Calculated properties

| compound | symmetry | case | theory | remark | result |
|---|---|---|---|---|---|
| (10-10)-oriented HfCrP surface | P-62m | t_film = 17.0 Å | DFT-PBEsol | - | calculated energy band gap 0.00 eV |
| Ba3Y4O9 | R3 | Au_Y defect (site 4 of 4), dopant: Au, 6.25% | DFT-PBEsol | - | cell length a 6.029 Å; c lattice constant 25.28 Å; mean distance between the dopant and its 6 nearest neighbours 2.212 Å; ΔV_atom/V_atom -0.635 % |
| Nb3Pd2 | I4/mmm | (101) surface, 8.3 Å film | SevenNet-l3i5 (machine-learned potential) | - | surface energy γ 1.81 J/m2 |
| Ag3CuF8 | R-3m | neutral Va_F defect (2-fold site), 24-atom supercell | DFT (r2SCAN) | doubtful: the moment doesn't fit the electron count, so bands are partly filled on this k-mesh | calculated largest eigenvalue gap in the neighborhood of the Fermi level 1.137 eV; calculated E_LUMO − E_HOMO 0.000 eV |
| Ba2VS4 | P21/m | In_V defect, 1 out of 4 | optB88-vdW | - | DOS near EF (about ±0.4 eV) 0.323 states/eV per atom; spin polarization near the Fermi level 73.00 %; net spin magnetization integrated over the cell 1.983 μ_B; maximum site-projected spin moment 0.847 μ_B |
| Hf6MnAs2 | P-62m | - | MS-B86bl | - | magnetic moment 0.17 μB/atom |
| (001)-oriented MgHfSb surface | P4/nmm | t_film = 7.3 Å | DFT (r2SCAN) | - | work function Φ 3.82 eV |
| Hf2PtS3Se3 | - | neutral Va_S defect (site 1 of 3) in a sheet, 27-atom supercell | DFT (r2SCAN) | - | CBM depth below vacuum 5.53 eV |
| BaCaZn2Ga2 | P-3m1 | neutral Va_Ba defect, 24-atom supercell | LDA+SOC | - | DOS near EF (about ±0.4 eV) 0.514 states/eV per atom |
| (11-20)-oriented Ga2Al3P5 surface | R3m | t_film = 3.9 Å | hybrid DFT (HSE06) | - | calculated energy band gap 2.88 eV |
| SbTeCl | P3m1 | neutral Cl vacancy, 27-atom cell, from the pure elements | HSE06+D3(BJ) | doubtful: it includes the strain energy of another functional's geometry | ΔEf 2.40 eV |
| Si2CN4 | Aea2 | Ir_Si defect, 1 out of 8 | DFT (r2SCAN) | - | calculated E_LUMO − E_HOMO 0.749 eV |
| Pt6Ni5P | Immm | (001) surface, 17.2 Å film | HSE12s | - | calculated energy band gap 0.00 eV |
| (111)-oriented V surface | Fd-3m | t_film = 9.9 Å | DFT (r2SCAN) | - | mean nearest-neighbor separation 2.505 Å; film thickness (nucleus to nucleus) 7.812 Å; shortest interatomic distance d_min 2.380 Å |
| Ta2SnTe6 | C2/m | - | rVV10 | - | DOS near EF (about ±0.4 eV) 0.537 states/eV per atom; shear modulus (VRH average) 16.32 GPa; VRH Young's modulus 41.87 GPa; Poisson's ratio (Voigt–Reuss–Hill average) 0.283 |
| NaLi2AgI4 | I-42m | - | DFT-PBEsol | - | conduction-band effective mass 0.31 m_0 |
| (10-10)-oriented Nb2PtAl3 surface | P63/mmc | t_film = 9.0 Å | BEEF-vdW | - | calculated energy band gap 0.00 eV |
| V4MoSn | Amm2 | - | DFT (r2SCAN) | - | DOS near EF (about ±0.4 eV) 0.861 states/eV per atom; mixing enthalpy with respect to Cmmm Mo5Sn and Cmmm V5Sn -58.82 meV/atom |
| zinc-blende BeSe | F-43m | Ag substituting for Be, 1 in 27 | PET-OMat-S (machine-learned potential) | - | substitution energy 2.25 eV |
| IrRh2 | - | (001) film, about 11 Å thick, with Pt for the outermost Ir | rMS-RPBEl | - | DOS near EF (about ±0.2 eV) 1.203 states/eV per atom |
| Sr4P2ClBr | P2/m | K_Sr defect (next to 1 Br, 2 Cl and 3 P), 1 out of 16 | r²SCAN+D3(BJ)-ATM | - | net spin magnetization integrated over the cell 1 μ_B; maximum site-projected spin moment 0.286 μ_B |
| Cs2BaCd2Se4 | C2/m | - | DFT-PBEsol | - | formation energy from the elements -1.17 eV atom⁻¹ |
| (10-10)-oriented NiIn6Bi2 surface | P-62m | t_film = 13.8 Å | HISS | - | calculated energy band gap 0.00 eV |
| AuSe6Br2 | P-1 | Cl_Br defect, 1 out of 6 | rVV10 | - | substitution energy -0.03 eV |